Simulation summary

formula	space group	case	theory	result	measured
NaTlBr2	#141	-	HSE	computed least direct gap 3.41 eV	-
tetragonal barium carbodiimide	-	-	HSE	computed least direct gap 4.03 eV	-
SrCrSi2O6	#15	-	r²SCAN	computed least direct gap 1.14 eV	-
KYBe2F8	#119	-	HSE	computed least direct gap 10.12 eV; density 3.20 g/cm³; energy above competing phases 61 meV/atom	-
BaSnF6	Fm-3m	-	GGA-PBE	computed least direct gap 5.64 eV	-
BaMg4GeSb2	#166	-	HSEsol	computed least direct gap 1.37 eV; density 4.14 g/cm³; energy above competing phases 13 meV/atom	-
Ca2Y2Te5	#164	-	HSE	computed least direct gap 2.49 eV	-
rhombohedral bismuth iron oxide	#161	-	HSE	computed least direct gap 3.58 eV; density 8.27 g/cm³	density = 8.33 g/cm³ (rhombohedral R3c, powder, X-ray density, XRD Rietveld)
BiCd2I7	#5	-	HSE	computed least direct gap 3.63 eV	-
trisodium orthovanadate	#121	spin-unpolarized	r²SCAN	computed least direct gap 4.02 eV	-
LiCaF3	#161	-	HSE	computed least direct gap 9.66 eV	-
Sc2CF2	#164	-	HSE	computed least direct gap 2.38 eV	-